Computed values

Task: estimate the r2SCAN with HSE06's shift result for amorphous Se0.48As0.39Te0.13 (remark: a learned potential made the glass).
Answer: refractive index at 1550 nm 3.136